Simulation summary

OFR2 predicts that La2PdAl2(001) (C2/m) (9.2 Å film) (remark: doubtful: the cells may differ in a second way, such as a distortion that only some of them made, so their differences needn't come from the stated change) has a work function of 2.9 eV.